Simulation summary

At the vdW-DF3-opt2 level, CsHBr2 [I4/mcm, No. 140] shows a formation energy of -1.3 eV/atom. At the PBEsol level, a neutral Rb vacancy (site 2 of 2) in Rb2Po3 [Cc] (30-atom cell, Rb-rich) shows a formation energy of 2.4 eV. At the GAM level, a (010)-oriented surface of ordered K0.6Na0.4I [Immm, No. 71] (d_slab = 13.7 Å) shows an ionization potential of 5.6 eV. At the MS-PBEl level, YbNi2P2 (ytterbium nickel phosphide) [I4/mmm, No. 139] shows a density of states within about 0.2 eV of the Fermi level of 0.420 states/eV per atom. According to PET-OMat-S (machine-learned potential), TaPtAl intermetallic [F-43m, No. 216] has a bulk modulus of 165 GPa. According to vdW-DF-cx, TiAl2 [Cmmm] has a density of states within about 0.4 eV of the Fermi level of 0.486 states/eV per atom. At the PBEsol level, RhIn3 intermetallic [Pnma, No. 62] shows a volume of 20 Å³/atom. At the PBEsol level, the neutral P_As defect (site 3 of 4) in ordered GaP0.375As0.5Sb0.125 [Pm, No. 6] (32 atoms per supercell, pure elements as reference) shows a formation energy of -0.1 eV. At the r2SCAN+rVV10 level, the Te_I defect (6-fold site) in Cs2SnBrI3 [Immm, No. 71] (1 of 15 replaced) shows a calculated widest gap near the Fermi level of 0.919 eV and a calculated gap between filled and empty levels of 0.000 eV. According to PBEsol, Pd2Au6Al [C2/m] has a bulk modulus of 174 GPa. According to PBEsol, a (100)-oriented surface of Ba2HgAsBi [Cmc2_1, No. 36] (d_slab = 9.6 Å) has an electron affinity of 3.1 eV. According to r²SCAN, a neutral Pt vacancy in VRuCoPt [Pmmm] (32-atom cell) has a density of states within about 0.4 eV of the Fermi level of 0.837 states/eV per atom. At the HSE06 level, the Te_As defect (site 5 of 6) in ordered GaP0.25As0.75 [Pm, No. 6] (1 of 12 replaced) (remark: doubtful: it includes the strain energy of another functional's geometry) shows a substitution energy of 1.5 eV. According to BLYP, a (101) film of Ca3La4 intermetallic (~11 Å slab cut parallel to {771} of the cubic parent structure, with Li occupying the outermost Ca sites) has a work function of 1.7 eV. According to r²SCAN, BaCu2Si (barium copper silicide) [Pmmn, No. 59] has a density of states within about 0.2 eV of the Fermi level of 0.336 states/eV per atom. According to PBEsol+DMFT, CrCo5 intermetallic [P1, No. 1] has a largest lasting moment of a d shell in the paramagnet of 0.450 μB, a largest instantaneous moment of a d shell of 2.065 μB and a mass enhancement of the quasiparticles of 1.670. According to MACE-MPA-0 (machine-learned potential), the (001) surface of Ti5MnIr6 [P2/m] (19.8 Å film) (remark: not the ground state) has a surface energy of 2.0 J/m2. At the r²SCAN level, the As_Ge defect in Ba5Ge2Bi [Fmmm, No. 69] (1 of 8 replaced) shows a lattice constant a of 12.39 Å, a lattice constant b of 12.99 Å, a lattice constant c of 16.00 Å, a mean distance from the doped site to its nearest neighbour of 3.256 Å and a change in volume per atom of 0.155 %. At the PET-MAD-S 1.6 (machine-learned potential) level, BaMg2AgZn intermetallic [I4mm, No. 107] shows a formation energy of -0.2 eV/atom. At the BEEF-vdW level, Mo substituting for Se in β-InSe [P63/mmc] (1 in 16) shows a net spin moment of the cell of 2 μB and a largest spin moment on one atom of 1.752 μB. At the MS0 level, the Sb_Se defect (site 1 of 3) in SeS [P1, No. 1] (1 of 12 replaced) shows a largest spin moment on one atom of 0.333 μB. According to r2SCAN+rVV10, the N_Se defect in Ta2Se (tantalum selenide) [P4/nmm, No. 129] (1 of 8 replaced) has a lattice constant a of 3.330 Å, a lattice constant c of 10.05 Å, a mean distance from the doped site to its 5 nearest neighbours of 2.199 Å and a change in volume per atom of -1.567 %. At the HSE06 level, the neutral V_H defect in LiPdH (lithium palladium hydride) [P4/mmm, No. 123] (48 atoms per supercell, pure elements as reference) (remark: doubtful: it includes the strain energy of another functional's geometry) shows a formation energy of 0.1 eV. According to HSE06, the neutral V_O defect (2-fold site) in SrBi2Al2O7 (strontium bismuth aluminum oxide) [R32, No. 155] (48-atom host supercell) has a mean outward shift of the defect site's first shell of neighbours of -0.236 Å and a largest shift of a host atom of 0.236 Å.